DFT-r2SCAN run on U2Si (Pnma) finished: largest atomic moment = 1.74 μB, magnetisation = 0.00 T, size of the spin polarisation at Fermi level = 0.0 %, lead of parallel spins over the best other order = -5 meV per magnetic atom
DFT-r2SCAN run on Mn7ThO12 (Im-3) finished: largest atomic moment = 3.55 μB, magnetisation = 1.61 T, size of the spin polarisation at Fermi level = 100 %